When an O atom (bonded to 2 Ga; 1.65 Å from the defect) at interstitial H (charge +1; as a hydroxyl; nearest metals Ga at 2.4 Å, In at 2.8 Å, Ga at 2.8 Å, In at 3.0 Å and Ga at 3.1 Å) in amorphous In-Ga oxide (In:Ga = 1:2) is calculated with HSE06 on r²SCAN geometries (remark: such values missed their lab check; a learned potential made the glass), the electric quadrupole coupling constant C_Q of the O-17 nucleus is 5.29 MHz.
We ran r2SCAN meta-GGA on an O atom (bonded to 2 Ga; to 3 Ga without the defect; 3.83 Å from the defect) at an O vacancy (charge +2; the missing O was bonded to 3 Ga; nearest metals Ga at 1.8 Å, Ga at 2.4 Å, Ga at 2.6 Å, Ga at 2.9 Å and Ga at 3.3 Å) in non-crystalline Ga-Zn oxide of metal composition Ga:Zn = 5:1 (remark: such values missed their lab check; a learned potential made the glass; includes a lasting rearrangement of the glass) and found that its electric quadrupole coupling constant C_Q of the O-17 nucleus is 5.68 MHz and its quadrupolar asymmetry is 0.82.